Computed values

Formula & Symmetry & System & Theory & Remark & Formation energy [eV] \\
\hline
Al$_{2}$Mg & I4/mmm & neutral missing aluminum atom, 27-atom supercell, Mg-rich conditions & DFT-PBEsol & doubtful: it includes the strain energy of another functional's geometry & 0.8 \\
gallium orthoniobate & Pmc2$_{1}$ & neutral missing oxygen atom (site 2 of 4), 24-atom supercell, elemental reference states & DFT (LDA) & doubtful: it includes the strain energy of another functional's geometry & 6.4 \\